{"formula": "Ga3ScO6", "sg": "R-3", "xc": "MACE-MPA-0+D3(BJ) (machine-learned potential)", "VRH shear modulus G [GPa]": 79.76, "VRH-averaged elastic modulus E [GPa]": 210.5, "maximum zone-centre phonon frequency ω_max of the modelled cell [cm^-1]": 673.8, "energy relative to the R3 ordering with 50% unlike pairs [meV/atom]": 0.774, "Poisson's ratio (Voigt–Reuss–Hill average)": 0.320, "polycrystalline P-wave velocity [km/s]": 7.299}
{"formula": "TiSiO4", "sg": "F-43m", "xc": "AM05", "remark": "without LO-TO splitting", "highest phonon wavenumber at q = 0 (without LO–TO splitting) [cm^-1]": 1070}
{"formula": "Sr-Hf-Zn compound SrHfZn2", "sg": "P4/mmm", "case": "-1% uniaxial strain along [001]", "xc": "DFT (PBE)", "volume [Å3/atom]": 22}
{"formula": "yttrium gallium nitride YGaN2", "sg": "P3m1", "xc": "DFT (PBEsol)", "remark": "doubtful: it includes the strain energy of another functional's geometry", "formation energy from the elements [eV atom⁻¹]": -0.9}
{"formula": "bcc iron", "sg": "Im-3m", "xc": "DFT (r2SCAN)", "electronic density of states near the Fermi level (within about 0.2 eV) [states/eV per atom]": 0.750, "mean Fermi velocity ⟨v_F⟩ [10⁵ m/s]": 4.432, "spin polarisation near the Fermi level [%]": -67.47, "VRH shear modulus G [GPa]": 64.83, "VRH-averaged elastic modulus E [GPa]": 173.9, "elastic stiffness constant C11 [GPa]": 229.0, "lab value": "shear modulus = 81.6 GPa (bcc), Young's modulus = 211 GPa (ferrite (bcc), 293 K, dynamic technique), C11 = 230 GPa (single crystal, 300 K)"}
{"formula": "InAlN2", "sg": "P3m1", "case": "-0.5% biaxial strain in the (0001) plane", "xc": "DFT (PBEsol)", "remark": "without LO-TO splitting", "highest phonon wavenumber at q = 0 (without LO–TO splitting) [cm^-1]": 712}
{"formula": "CsCl-type ruthenium monosilicide", "case": "+2% biaxial strain in the (001) plane, other dimensions held", "xc": "DFT (PBEsol)", "remark": "without LO-TO splitting", "highest phonon wavenumber at q = 0 (without LO–TO splitting) [cm^-1]": 208}
{"formula": "cadmium tin antimonide CdSnSb2", "sg": "I-42d", "case": "+1.5% biaxial strain in the (001) plane, other dimensions held", "xc": "mBJ", "theoretical energy gap [eV]": 0.0}
{"formula": "WMoO6", "sg": "P4mm", "case": "-1% biaxial strain in the (001) plane", "xc": "PBEsol0", "theoretical energy gap [eV]": 1.9}
{"formula": "lanthanum aluminum scandium oxide LaAl2ScO6", "sg": "P3m1", "xc": "MACE-MPA-0 (machine-learned potential)", "formation energy from the elements [eV atom⁻¹]": -2.9}
{"formula": "Al2B4N5Sb", "sg": "P3m1", "xc": "DFT (r2SCAN)", "remark": "doubtful: the k-mesh, or the interpolation on it, may be too coarse", "electronic density of states near the Fermi level (within about 0.4 eV) [states/eV per atom]": 0.119}
{"formula": "GeY2Sb2Te7", "sg": "P3m1", "xc": "GLLB-SC", "theoretical energy gap [eV]": 0.9}
{"formula": "magnesium phosphide", "sg": "P-3m1", "xc": "PBE0@PBE", "theoretical energy gap [eV]": 2.5, "lab value": "Mg3P2 (Ia-3): band gap = 1.6 eV (approximate value)"}
{"formula": "hafnium zirconium tin sulfide HfZrSnS6", "sg": "P3m1", "case": "-2% biaxial strain in the (0001) plane", "xc": "HSE06@PBE", "theoretical energy gap [eV]": 1.6}
{"formula": "ZrSn3S4Se4", "case": "sheet", "xc": "HSE06@PBE", "theoretical energy gap [eV]": 1.0}
{"formula": "NbMoSe2Te2", "case": "free-standing 2D crystal, -3% biaxial strain in its plane", "xc": "DFT (PBEsol)", "mean nearest-neighbour distance [angstrom]": 2.614, "geometric thickness (center to center of the outermost atoms) [angstrom]": 4.004, "min. Se–1NN distance [angstrom]": 2.525, "first-shell Se bond distance (max.) [angstrom]": 2.640}
{"formula": "calcium selenide CaSe2", "sg": "I4/mmm", "case": "+3% uniaxial strain along [001], other dimensions held", "xc": "r2SCAN+rVV10", "theoretical E_g^dir [eV]": 0.833}
{"formula": "Fe2AsBr", "sg": "P-6m2", "xc": "PET-OMat-S (machine-learned potential)", "formation energy from the elements [eV atom⁻¹]": 0.1}
{"formula": "Pb-Ga compound PbGa", "sg": "I-4m2", "xc": "DFT (PBE)", "calculated density [g/cm^3]": 8.612, "mean nearest-neighbour distance [angstrom]": 2.985, "a [angstrom]": 5.747, "lattice constant c [angstrom]": 3.233, "Ga-site bond length averaged over the 6 nearest neighbours [angstrom]": 3.068}
{"formula": "BaSnNb2O6", "sg": "P4/mmm", "xc": "DFT (PBEsol)", "calculated density [g/cm^3]": 6.740, "mean nearest-neighbour distance [angstrom]": 2.186, "a [angstrom]": 4.049, "lattice constant c [angstrom]": 8.084, "Ba-site bond length averaged over the 12 nearest neighbours [angstrom]": 2.871}
{"formula": "cadmium tin zinc oxide CdSn2ZnO4", "sg": "P4mm", "xc": "r2SCAN+rVV10", "volume [Å3/atom]": 15}
{"formula": "HfSSe", "case": "free-standing 2D crystal", "xc": "DFT-LDA", "theoretical E_g^dir [eV]": 1.435}
{"formula": "Fe-Pd compound Fe2Pd3", "sg": "I4/mmm", "xc": "DFT (PBEsol)", "electronic density of states near the Fermi level (within about 0.2 eV) [states/eV per atom]": 0.999, "spin polarisation near the Fermi level [%]": -73.54, "largest single-site spin moment (m_max) [μB]": 3.251}
{"formula": "CuPt-ordered GaAlAs2", "xc": "DFT (r2SCAN)", "electron effective mass m* [m_0]": 0.09}